TiVRhGa (space group F-43m, cubic) was studied in r²SCAN+D3(BJ), where its highest spin moment of any atom equals 2.405 μ_B. Mg3Mn3Se4Te2 (space group P3m1, trigonal) (with the lattice vectors of Mg3Zn3Se4Te2) was studied in mTASK, where its highest spin moment of any atom equals 4.615 μ_B. Within TASK, Tl2MnSnTe4 (space group I-42m, tetragonal) is found to have a highest spin moment of any atom of 4.518 μ_B. Within RS-DDH, Fr2Mn2BrCl5 (space group Amm2, orthorhombic) (ε_[100] = +1.6%, uniaxial) (remark: not the ground state) is found to have a highest spin moment of any atom of 4.584 μ_B. AgMnO2 (space group C2/m, monoclinic) ((100) in-plane biaxial strain of -2%) was studied in HSE06 (remark: not the ground state), where its highest spin moment of any atom equals 3.493 μ_B, its strain-induced change in total energy equals 7.074 meV atom⁻¹ and its direction-averaged in-plane stress σ_ip (positive for tension) equals -4.354 GPa. Within r²SCAN, Na3CrMo2O6 (space group C2/m, monoclinic) (remark: not the ground state) is found to have a highest spin moment of any atom of 2.460 μ_B. Within PBEsol+SOC, DyNi2O6 (space group P-31m, trigonal) is found to have a highest spin moment of any atom of 4.915 μ_B and a largest magnitude of the atomic orbital moment μ_L of 2.161 μ_B. Within rVV10, WVTe4 (space group Amm2) is found to have a highest spin moment of any atom of 1.019 μ_B. NiAgC4N4 (space group Cmcm, orthorhombic) was studied in r²SCAN+D3(BJ) (remark: doubtful: two programs disagree under rVV10), where its highest spin moment of any atom equals 0.564 μ_B. Within MGGAC, FrMnBr3 (space group P63/mmc, hexagonal) (remark: not the ground state) is found to have a highest spin moment of any atom of 4.578 μ_B. Within LDA, BaNiZnF6 (space group P312, trigonal) is found to have a highest spin moment of any atom of 1.662 μ_B. ErPdBi (space group F-43m, cubic) was studied in r²SCAN, where its highest spin moment of any atom equals 2.879 μ_B.